Simulation summary

ScSnZr2 (P4/mmm, #123) by r2SCAN => reflectivity at 450 nm 49 %, reflectivity at 550 nm 48 %, reflectivity at 633 nm 55 %, reflectivity at 650 nm 57 %
RuIr6Zn (P4/mmm) by r2SCAN => reflectivity at 450 nm 73 %, reflectivity at 550 nm 76 %, reflectivity at 633 nm 76 %, reflectivity at 650 nm 76 %
PdRh (R-3m, #166) by r2SCAN => reflectivity at 450 nm 73 %, reflectivity at 550 nm 78 %, reflectivity at 633 nm 80 %, reflectivity at 650 nm 80 %
AlLi2Pd3 (P-3m1, #164) by r2SCAN => reflectivity at 450 nm 58 %, reflectivity at 550 nm 64 %, reflectivity at 633 nm 67 %, reflectivity at 650 nm 68 %
CaMg2Sr3 (P4/mmm, #123) by r2SCAN => reflectivity at 450 nm 56 %, reflectivity at 550 nm 48 %, reflectivity at 633 nm 57 %, reflectivity at 650 nm 61 %
IrRh4Y5 (P4/mmm, #123) by r2SCAN => reflectivity at 450 nm 31 %, reflectivity at 550 nm 46 %, reflectivity at 633 nm 58 %, reflectivity at 650 nm 60 %
YMg9Zn3 (C2/m) by r2SCAN => reflectivity at 450 nm 76 %, reflectivity at 550 nm 77 %, reflectivity at 633 nm 77 %, reflectivity at 650 nm 77 %
Ge3Te4 (C2/m, #12) by r²SCAN+rVV10 => reflectivity at 450 nm 59 %, reflectivity at 550 nm 52 %, reflectivity at 633 nm 48 %, reflectivity at 650 nm 47 %
NiRh2Zr3 (Cmmm, #65) by r2SCAN => reflectivity at 450 nm 40 %, reflectivity at 550 nm 39 %, reflectivity at 633 nm 50 %, reflectivity at 650 nm 53 %
Y6As2PTe3 (C2/m) by r²SCAN+rVV10 => reflectivity at 450 nm 29 %, reflectivity at 550 nm 26 %, reflectivity at 633 nm 24 %, reflectivity at 650 nm 23 %
CaZr2Ir3 (P4/mmm) by r2SCAN => reflectivity at 450 nm 38 %, reflectivity at 550 nm 42 %, reflectivity at 633 nm 53 %, reflectivity at 650 nm 55 %
C2ScZr2 (Immm, #71) by r2SCAN => reflectivity at 450 nm 36 %, reflectivity at 550 nm 38 %, reflectivity at 633 nm 39 %, reflectivity at 650 nm 39 %
Nb2Ru3V (P4/mmm, #123) by r2SCAN => reflectivity at 450 nm 64 %, reflectivity at 550 nm 61 %, reflectivity at 633 nm 61 %, reflectivity at 650 nm 61 %
AuCa (Pnma, #62) by r2SCAN => reflectivity at 450 nm 37 %, reflectivity at 550 nm 48 %, reflectivity at 633 nm 66 %, reflectivity at 650 nm 67 %
Ag3AlSc3Se8 (R-3m, #166) by r2SCAN => reflectivity at 450 nm 28 %, reflectivity at 550 nm 29 %, reflectivity at 633 nm 26 %, reflectivity at 650 nm 25 %
AlBa (P6_3/mmc, #194) by r²SCAN+rVV10 => reflectivity at 450 nm 41 %, reflectivity at 550 nm 46 %, reflectivity at 633 nm 46 %, reflectivity at 650 nm 46 %
uranium monoantimonide (Pm-3m, #221) by r²SCAN+rVV10 => reflectivity at 450 nm 42 %, reflectivity at 550 nm 51 %, reflectivity at 633 nm 51 %, reflectivity at 650 nm 51 %
Ac4AlTe3 (Pm-3m, #221) by r²SCAN+rVV10 => reflectivity at 450 nm 26 %, reflectivity at 550 nm 31 %, reflectivity at 633 nm 36 %, reflectivity at 650 nm 36 %
Zn2Al3 (C2/m) by r2SCAN => reflectivity at 450 nm 90 %, reflectivity at 550 nm 89 %, reflectivity at 633 nm 88 %, reflectivity at 650 nm 88 %
CaZn2 (P63/mmc) by r2SCAN => reflectivity at 450 nm 71 %, reflectivity at 550 nm 68 %, reflectivity at 633 nm 71 %, reflectivity at 650 nm 71 %
Ca2MgRh5Si2 (P4/mbm, #127) by r2SCAN => reflectivity at 450 nm 47 %, reflectivity at 550 nm 54 %, reflectivity at 633 nm 58 %, reflectivity at 650 nm 58 %
Mg5PRh6 (Immm, #71) by r2SCAN => reflectivity at 450 nm 50 %, reflectivity at 550 nm 54 %, reflectivity at 633 nm 58 %, reflectivity at 650 nm 59 %
CaGe2Pd4Y (P-6m2, #187) by r2SCAN => reflectivity at 450 nm 31 %, reflectivity at 550 nm 37 %, reflectivity at 633 nm 58 %, reflectivity at 650 nm 59 %
Ca2Pd3As2 (C2/m) by r2SCAN => reflectivity at 450 nm 39 %, reflectivity at 550 nm 42 %, reflectivity at 633 nm 48 %, reflectivity at 650 nm 49 %